## H2/porous h-BN (one molecule, free-standing monolayer, one six-atom ring removed, one H on each of the 6 pore-edge atoms)
transition-state theory on r2SCAN+rVV10 results
remark: not checked against measurements; rough, by a factor of ten or more; no tunnelling
log10 of the rate of crossing the barrier through the sheet in s⁻¹ (per opening, from the gas at 1 bar, 25 °C): -5.0
log10 of the prefactor for crossing the barrier through the sheet in s⁻¹ (per opening, from the gas at 1 bar, 25 °C): 5.8
log10 of the rate of crossing the barrier through the sheet in s⁻¹ (per opening, from the gas at 1 bar, 400 °C): 1.9
log10 of the prefactor for crossing the barrier through the sheet in s⁻¹ (per opening, from the gas at 1 bar, 400 °C): 6.7